Computed values

Within the study of a defect in HSE06 (with r²SCAN+rVV10's lattice and size correction), a Ta-for-Ge substitution in MgCdGeTe4 (I-4) is found to have a tantalum donor binding energy below the conduction band edge with the HSE06 hybrid functional of 0.56 eV and a HSE06 ionization energy of the deepest defect level, measured from the nearer band edge of 0.56 eV. A Ta-for-Si substitution in BaCdSiTe4 (Ama2) was studied in the study of a defect in HSE06 (with r²SCAN+rVV10's lattice and size correction), where its tantalum donor binding energy below the conduction band edge with the HSE06 hybrid functional equals 0.15 eV and its HSE06 ionization energy of the deepest defect level, measured from the nearer band edge equals 0.15 eV.